Relaxed structures from a DFT study of O on P's site at the In core of the 90° Shockley partial in InP (F-43m)

They can include metastable forms and reference structures, such as a clean host or a free molecule. Learned potentials proposed many of the starting structures, and made any amorphous part.

The defect in the dipole's cell (In288OP287, charge +3), relaxed in r2SCAN:
576
Lattice="20.4103 -20.5032 0.021 22.9027 20.5032 -0.0398 0 0 16.707" pbc="T T T"
P 11.417 -10.664 0.016
P 21.14 -7.266 0.005
P 28.308 -7.268 0.005
In 16.334 -6.401 0.003
In 23.549 -6.399 0.003
In 30.706 -6.426 0.024
P 30.786 -3.862 0.009
P 37.7 -3.928 -0.004
P 16.473 -3.842 0.004
P 23.693 -3.839 0
In 3.951 -3.006 0.018
In 18.926 -2.989 0.006
In 26.101 -2.959 -0.007
P 19.312 -0.449 0.022
In 21.734 0.439 -0.008
P 36.888 2.937 -0.011
P 22.058 2.986 -0.004
In 17.367 3.893 -0.004
In 24.481 3.863 -0.01
P 17.43 6.434 0.006
P 24.594 6.419 -0.005
P 31.884 6.36 0.035
In 34.307 7.249 -0.011
In 19.827 7.278 -0.005
In 27.016 7.262 -0.003
P 12.645 9.79 -0.014
P 19.839 9.829 0.003
P 27.052 9.828 -0.01
In 15.042 10.631 0.032
In 22.236 10.688 -0.012
In 29.469 10.676 0
P 22.186 13.248 -0.019
P 29.435 13.251 -0.021
In 17.395 14.027 -0.005
In 24.588 14.093 -0.026
In 31.868 3.778 0.109
P 15.008 13.177 0.088
In 14.518 0.578 0.187
In 33.191 -3.083 0.288
P 33.945 -0.611 0.899
In 11.975 0.639 1.414
P 36.02 -0.628 1.737
In 12.664 -6.295 2.045
P 12.724 -3.695 1.965
P 7.109 -0.483 2.014
P 30.05 -0.497 2.005
In 25.376 0.445 1.994
In 40.888 0.447 2.019
P 11.429 3.07 1.972
In 6.751 3.869 1.969
In 13.801 3.975 2.037
In 9.072 7.274 2.034
In 23.23 17.511 2.045
P 22.909 20.066 2.008
P 17.642 -17.51 2.08
In 20.047 -16.649 2.081
P 19.92 -14.098 2.085
P 27.096 -14.094 2.056
In 15.03 -13.268 2.094
In 22.322 -13.247 2.076
P 15.037 -10.686 2.092
P 22.292 -10.692 2.084
P 29.454 -10.693 2.083
In 31.861 -9.893 2.088
In 10.21 -9.767 2.104
In 17.465 -9.828 2.094
In 24.686 -9.819 2.088
P 31.847 -7.359 2.093
P 17.518 -7.26 2.103
P 24.724 -7.268 2.088
P 10.221 -7.166 2.08
In 19.947 -6.41 2.095
In 27.123 -6.42 2.086
P 5.2 -3.863 2.106
P 27.228 -3.864 2.077
P 20.095 -3.848 2.102
In 36.519 -3.142 2.1
In 7.623 -3.026 2.129
In 22.523 -2.971 2.085
In 29.625 -3.038 2.093
In 15.267 -2.949 2.07
P 22.927 -0.429 2.065
In 4.662 0.428 2.084
In 18.206 0.429 2.133
P 4.392 2.97 2.067
P 18.479 2.978 2.091
P 25.701 2.991 2.064
In 35.548 3.719 2.075
In 20.885 3.849 2.088
In 28.16 3.822 2.072
P 35.509 6.319 2.064
P 20.992 6.404 2.087
P 28.239 6.391 2.079
P 13.839 6.494 2.08
In 30.674 7.233 2.127
In 16.253 7.277 2.094
In 23.396 7.27 2.084
P 16.247 9.816 2.115
P 23.427 9.829 2.081
P 30.703 9.82 2.089
In 18.641 10.667 2.093
In 25.838 10.676 2.08
P 18.591 13.219 2.092
P 25.797 13.238 2.069
In 20.977 14.087 2.073
In 28.209 14.078 2.078
P 20.847 16.645 2.054
In 34.228 -6.535 2.222
P 15.793 -0.439 2.157
P 33.037 2.885 2.247
P 34.17 -3.998 2.409
In 32.356 0.415 2.646
P 12.023 -0.348 3.921
P 39.596 -0.433 4.039
In 28.827 0.426 4.038
In 37.103 0.43 3.983
In 11.583 -2.891 4.119
P 26.438 -0.44 4.132
In 7.853 0.652 4.11
P 14.885 2.99 4.129
P 36.859 2.973 4.144
P 7.932 3.131 4.122
In 39.297 3.839 4.121
In 10.352 3.924 4.087
P 10.264 6.455 4.131
P 24.438 16.637 4.138
In 19.644 17.527 4.13
P 21.238 -17.522 4.174
In 23.621 -16.646 4.175
P 16.281 -14.104 4.175
P 23.511 -14.103 4.172
In 25.902 -13.254 4.156
In 18.699 -13.248 4.172
P 11.416 -10.677 4.187
P 18.68 -10.689 4.176
P 25.862 -10.708 4.168
In 28.254 -9.867 4.169
In 13.832 -9.777 4.171
In 21.093 -9.835 4.172
P 21.142 -7.277 4.176
P 28.253 -7.33 4.175
P 13.859 -7.185 4.153
In 30.664 -6.588 4.188
In 16.314 -6.375 4.187
In 23.548 -6.406 4.174
In 9.018 -6.3 4.188
P 30.644 -4.067 4.166
P 23.686 -3.85 4.17
P 37.711 -3.9 4.202
P 16.423 -3.807 4.197
P 9.044 -3.682 4.181
In 3.934 -3.023 4.184
In 18.898 -2.975 4.185
In 26.092 -2.987 4.163
P 3.558 -0.471 4.176
P 19.317 -0.438 4.239
In 1.141 0.435 4.151
In 14.575 0.436 4.202
In 21.763 0.434 4.178
P 29.355 2.946 4.182
P 22.07 2.983 4.168
In 17.302 3.836 4.171
In 24.494 3.85 4.156
P 31.878 6.35 4.239
P 17.398 6.392 4.184
P 24.606 6.413 4.165
In 19.801 7.249 4.175
In 34.308 7.233 4.159
In 12.659 7.304 4.169
In 27.028 7.266 4.165
P 12.641 9.834 4.176
P 19.824 9.804 4.177
P 27.072 9.837 4.163
In 15.055 10.622 4.212
In 22.221 10.67 4.17
In 29.494 10.702 4.174
P 22.172 13.229 4.162
P 29.498 13.288 4.157
In 17.399 14.047 4.186
In 24.571 14.078 4.156
In 31.851 3.769 4.33
P 15.03 13.159 4.264
In 32.929 -3.121 4.489
P 32.256 -0.632 5.127
P 30.176 -0.629 5.949
P 36.146 -0.495 6.134
In 40.826 0.436 6.141
In 11.359 0.647 6.116
In 29.587 -3.123 6.24
In 7.638 -2.994 6.245
In 25.343 0.457 6.246
P 4.406 2.98 6.235
P 11.452 3.134 6.238
In 28.124 3.848 6.244
In 9.077 7.294 6.224
P 25.806 13.239 6.24
In 20.974 14.093 6.247
In 28.22 14.084 6.239
P 20.838 16.652 6.222
In 23.223 17.514 6.222
P 22.863 20.065 6.184
P 17.608 -17.516 6.255
In 20.019 -16.656 6.258
P 19.907 -14.102 6.264
P 27.098 -14.062 6.259
In 15.074 -13.225 6.266
In 22.309 -13.243 6.263
P 15.052 -10.655 6.257
P 22.282 -10.691 6.265
P 29.458 -10.673 6.259
In 31.861 -9.862 6.291
In 10.215 -9.788 6.281
In 17.481 -9.819 6.264
In 24.682 -9.834 6.256
P 17.529 -7.258 6.261
P 24.712 -7.282 6.263
P 31.85 -7.327 6.3
P 10.228 -7.194 6.279
In 19.956 -6.411 6.264
In 27.112 -6.448 6.266
In 12.668 -6.322 6.264
P 5.218 -3.85 6.258
P 20.101 -3.854 6.261
P 27.193 -3.896 6.263
P 12.732 -3.723 6.266
In 22.527 -2.979 6.26
In 36.514 -3.044 6.274
In 15.244 -2.919 6.304
P 7.168 -0.434 6.265
P 22.928 -0.439 6.263
In 4.702 0.435 6.252
In 18.075 0.438 6.305
P 18.465 2.977 6.261
P 25.68 3 6.254
In 20.882 3.84 6.252
In 35.644 3.847 6.276
In 6.755 3.909 6.266
In 13.886 3.927 6.254
P 20.993 6.4 6.26
P 28.228 6.408 6.262
P 35.557 6.41 6.252
P 13.841 6.458 6.251
In 16.249 7.271 6.277
In 23.4 7.263 6.252
In 30.66 7.252 6.305
P 16.246 9.811 6.3
P 23.432 9.825 6.255
P 30.699 9.828 6.269
In 18.642 10.656 6.267
In 25.843 10.673 6.251
P 18.596 13.205 6.266
In 34.243 -6.52 6.368
P 15.579 -0.367 6.401
P 33.225 2.942 6.429
P 34.197 -3.978 6.485
In 33.858 0.466 6.816
P 10.543 -0.507 8.185
In 29.123 0.436 8.192
In 37.38 0.408 8.172
P 21.234 -17.523 8.339
In 23.618 -16.648 8.342
P 23.52 -14.098 8.346
In 25.899 -13.203 8.343
P 25.882 -10.659 8.346
In 28.282 -9.814 8.347
P 13.889 -7.228 8.335
P 16.476 -3.841 8.348
In 3.968 -3.002 8.349
In 11.3 -3.001 8.292
In 26.101 -2.96 8.344
P 19.319 -0.448 8.344
P 26.631 -0.431 8.261
P 39.776 -0.448 8.284
In 1.151 0.432 8.319
In 21.739 0.44 8.33
P 36.888 2.939 8.345
P 7.945 3.031 8.332
P 22.059 2.986 8.345
P 29.389 2.977 8.311
In 24.482 3.861 8.341
In 39.302 3.853 8.323
P 24.594 6.417 8.348
P 10.262 6.491 8.318
In 12.671 7.286 8.345
In 34.305 7.251 8.348
P 12.655 9.816 8.346
P 27.051 9.821 8.346
In 22.24 10.693 8.344
P 29.441 13.234 8.335
P 22.187 13.252 8.336
In 24.589 14.097 8.328
P 24.464 16.658 8.307
In 19.646 17.498 8.319
P 16.286 -14.091 8.359
In 18.704 -13.239 8.358
P 11.413 -10.662 8.383
P 18.679 -10.678 8.357
In 13.842 -9.805 8.354
In 21.093 -9.827 8.357
P 21.14 -7.267 8.358
P 28.308 -7.263 8.356
In 8.949 -6.398 8.372
In 16.334 -6.401 8.353
In 23.549 -6.4 8.352
In 30.707 -6.424 8.378
P 30.787 -3.86 8.364
P 37.702 -3.922 8.351
P 8.86 -3.83 8.367
P 23.693 -3.839 8.351
In 18.929 -2.988 8.354
P 3.604 -0.449 8.359
In 8.207 0.499 8.439
P 15.009 3.113 8.36
In 17.392 3.912 8.363
In 10.294 3.971 8.351
P 31.883 6.359 8.392
P 17.442 6.451 8.364
In 19.838 7.288 8.353
In 27.016 7.257 8.352
P 19.843 9.837 8.358
In 15.053 10.645 8.391
In 29.47 10.665 8.358
P 15.013 13.189 8.444
In 17.4 14.034 8.351
In 31.868 3.777 8.464
In 33.191 -3.082 8.642
In 14.544 0.606 8.57
P 33.944 -0.61 9.253
In 12.068 0.624 9.886
P 36.019 -0.626 10.092
P 12.758 -3.731 10.322
In 25.375 0.446 10.345
P 17.647 -17.508 10.438
In 20.054 -16.65 10.44
P 19.924 -14.098 10.442
P 27.088 -14.059 10.422
In 15.032 -13.268 10.449
In 22.327 -13.248 10.444
P 15.038 -10.686 10.447
P 22.293 -10.692 10.441
P 29.452 -10.664 10.438
In 31.864 -9.883 10.45
In 17.466 -9.827 10.447
In 24.686 -9.816 10.435
P 24.723 -7.264 10.439
In 19.947 -6.407 10.447
In 27.122 -6.417 10.438
In 12.676 -6.318 10.401
P 27.227 -3.861 10.43
P 5.226 -3.835 10.444
In 22.523 -2.97 10.436
In 29.624 -3.036 10.447
In 15.291 -2.938 10.423
P 30.048 -0.495 10.36
P 22.926 -0.427 10.411
In 4.786 0.446 10.442
In 40.904 0.45 10.39
P 4.389 2.977 10.403
P 18.505 2.983 10.448
P 25.702 2.993 10.417
P 11.435 3.058 10.394
In 35.548 3.72 10.431
In 28.16 3.824 10.426
In 6.737 3.907 10.407
In 20.903 3.857 10.442
In 13.8 3.973 10.418
P 35.51 6.319 10.421
P 21.003 6.412 10.443
P 28.241 6.394 10.436
P 13.848 6.495 10.445
In 9.06 7.309 10.402
In 23.406 7.279 10.439
P 23.436 9.839 10.435
In 18.645 10.672 10.449
In 25.846 10.689 10.432
P 18.596 13.224 10.448
P 25.812 13.254 10.42
In 20.982 14.092 10.428
In 28.224 14.105 10.421
P 20.853 16.651 10.407
In 23.237 17.517 10.393
P 22.931 20.073 10.398
In 10.209 -9.758 10.478
P 31.849 -7.351 10.45
P 17.518 -7.258 10.453
P 10.223 -7.154 10.476
P 20.095 -3.845 10.453
In 36.52 -3.139 10.455
In 7.633 -2.93 10.469
P 15.871 -0.44 10.492
In 18.259 0.431 10.472
In 30.675 7.236 10.485
In 16.259 7.281 10.454
P 16.252 9.821 10.473
P 30.704 9.825 10.451
In 34.23 -6.53 10.579
P 7.226 -0.39 10.625
P 33.037 2.885 10.602
P 34.171 -3.993 10.765
In 32.354 0.416 11
P 12.272 -0.406 12.254
In 37.101 0.432 12.337
P 39.593 -0.435 12.393
In 28.823 0.428 12.393
P 21.251 -17.522 12.533
In 23.648 -16.678 12.539
P 16.283 -14.102 12.53
P 23.519 -14.124 12.534
In 18.701 -13.246 12.527
In 25.892 -13.225 12.513
P 11.421 -10.677 12.548
P 18.681 -10.686 12.53
P 25.855 -10.685 12.525
In 28.25 -9.853 12.527
In 13.837 -9.778 12.529
In 21.095 -9.832 12.528
P 21.141 -7.274 12.531
P 28.251 -7.319 12.531
P 13.866 -7.19 12.516
In 30.664 -6.583 12.543
In 16.318 -6.375 12.54
In 23.547 -6.404 12.527
P 30.643 -4.063 12.521
P 23.684 -3.847 12.524
In 3.938 -2.994 12.503
In 18.904 -2.971 12.539
In 26.091 -2.985 12.518
In 11.623 -2.881 12.458
P 3.664 -0.443 12.544
P 26.433 -0.438 12.487
In 1.212 0.442 12.527
In 21.78 0.438 12.534
P 29.354 2.947 12.537
P 7.85 3.026 12.495
P 14.922 2.98 12.482
P 22.082 2.988 12.525
P 36.863 2.974 12.498
In 17.319 3.843 12.525
In 39.301 3.841 12.476
In 10.23 3.925 12.474
In 24.504 3.859 12.511
P 17.409 6.396 12.54
P 24.615 6.423 12.52
P 10.246 6.462 12.478
In 34.309 7.233 12.515
In 12.646 7.289 12.529
In 19.809 7.256 12.53
In 27.035 7.282 12.521
P 12.64 9.825 12.532
P 19.833 9.811 12.533
P 27.082 9.857 12.518
In 22.229 10.681 12.525
In 29.502 10.733 12.53
P 22.185 13.24 12.516
P 29.511 13.329 12.509
In 17.398 14.046 12.541
In 24.585 14.093 12.506
P 24.449 16.652 12.486
In 19.647 17.527 12.483
In 9.013 -6.206 12.567
P 37.713 -3.901 12.556
P 16.432 -3.807 12.553
P 9.031 -3.548 12.57
P 19.341 -0.436 12.596
In 14.694 0.42 12.572
P 31.879 6.351 12.595
In 15.051 10.618 12.567
P 15.03 13.156 12.619
In 31.85 3.77 12.685
In 32.929 -3.118 12.844
In 8.287 0.486 12.856
P 32.253 -0.63 13.481
In 10.846 0.583 14.08
P 30.173 -0.628 14.303
P 36.139 -0.497 14.483
In 40.83 0.438 14.486
P 11.416 3.029 14.528
P 22.869 20.063 14.52
P 17.615 -17.515 14.609
In 20.028 -16.655 14.611
P 19.91 -14.102 14.619
P 27.088 -14.026 14.615
In 22.315 -13.251 14.615
In 15.075 -13.223 14.62
P 15.055 -10.653 14.615
P 22.283 -10.696 14.62
P 29.456 -10.664 14.614
In 31.861 -9.862 14.643
In 10.214 -9.77 14.631
In 17.483 -9.816 14.618
In 24.678 -9.827 14.617
P 17.53 -7.255 14.617
P 24.71 -7.276 14.62
P 10.228 -7.169 14.627
In 19.957 -6.407 14.62
In 27.111 -6.446 14.624
In 12.673 -6.31 14.621
P 27.191 -3.894 14.619
P 20.102 -3.85 14.619
P 5.229 -3.742 14.607
P 12.734 -3.718 14.626
In 29.585 -3.122 14.594
In 22.528 -2.977 14.616
In 36.514 -3.045 14.626
In 7.586 -2.732 14.613
P 22.927 -0.436 14.628
In 4.894 0.361 14.625
In 25.342 0.459 14.605
P 4.444 2.921 14.597
P 18.479 2.978 14.615
P 25.682 3.003 14.611
In 20.892 3.847 14.608
In 35.645 3.844 14.628
In 13.818 3.863 14.577
In 28.125 3.853 14.599
In 6.749 3.957 14.56
P 13.826 6.41 14.597
P 21.004 6.408 14.615
P 28.231 6.415 14.615
P 35.56 6.406 14.604
In 16.227 7.25 14.626
In 9.074 7.305 14.57
In 23.41 7.279 14.606
P 23.449 9.845 14.609
P 30.701 9.84 14.62
In 18.635 10.648 14.619
In 25.861 10.708 14.604
P 18.595 13.199 14.619
P 25.84 13.286 14.593
In 20.973 14.09 14.599
In 28.257 14.158 14.589
P 20.842 16.65 14.574
In 23.226 17.513 14.572
P 31.85 -7.328 14.654
In 34.242 -6.521 14.721
In 15.248 -2.926 14.66
O 6.992 -0.428 14.72
In 18.112 0.436 14.67
In 30.662 7.26 14.658
P 16.239 9.794 14.653
P 34.197 -3.979 14.838
P 15.637 -0.386 14.779
P 33.225 2.942 14.782
In 33.854 0.466 15.17
P 10.479 -0.488 16.384
In 8.085 0.363 16.508
In 29.123 0.437 16.546
In 37.375 0.405 16.518
In 11.273 -2.95 16.622
P 39.769 -0.453 16.622
P 26.632 -0.431 16.617
In 1.148 0.436 16.644
P 7.9 2.928 16.594
In 10.255 3.899 16.599
P 10.241 6.435 16.65
P 21.244 -17.521 16.694
In 23.64 -16.674 16.682
P 16.285 -14.092 16.712
P 23.524 -14.118 16.697
In 18.702 -13.238 16.709
In 25.894 -13.198 16.701
P 18.678 -10.678 16.711
P 25.879 -10.656 16.707
In 13.841 -9.797 16.709
In 21.092 -9.825 16.708
In 28.282 -9.819 16.706
P 13.887 -7.218 16.694
In 8.932 -6.362 16.698
P 8.823 -3.774 16.677
P 3.611 -0.459 16.667
P 29.39 2.978 16.664
P 14.978 3.085 16.691
In 39.3 3.853 16.673
In 12.648 7.254 16.678
P 24.454 16.654 16.664
In 19.645 17.493 16.67
